Within HSE06 ΔSCF on r2SCAN geometries, a Ga atom (neighbours O at 1.79, 1.80, 1.85 and 1.87 Å; nearest metal Zn at 3.21 Å; 2.52 Å from the defect) at interstitial H (charge +1; as a hydroxyl; nearest metals Zn at 2.5 Å, Ga at 2.5 Å, Zn at 2.6 Å, Zn at 2.9 Å and Zn at 3.1 Å) in amorphous oxide of Ga and Zn in the atomic ratio 1:2 (remark: not checked against measurements; a learned potential made the glass; without the cell's charged background, about 0.2 eV higher per unit of positive charge) is found to have a Ga 2p BE shift vs. mean Ga BE of the defect-free film of 0.10 eV.